r2SCAN gives hcp Ho (space group P6_3/mmc) (remark: 4f moments left out) a Ho spin moment of 0.35 μB. Measurements on it find an ordered moment of 9.7 μB (for Ho, neutron diffraction).